one-shot HSE06 on r2SCAN+rVV10 orbitals and geometries gives an unsupported 10-cation-layer (011) slab cleaved from ferroelectric o-HfO2 (Pca21) (polar axis along c, clean surfaces) (remark: not checked against measurements; includes the effect of the field from its faces' net charge; it may have no barrier to the lower form; only metastable) an excess energy per surface area (mean of both faces, relative to the crystal) of 1.821 J/m² and an energy relative to the bulk monoclinic (P21/c) phase of 493.9 meV per cation.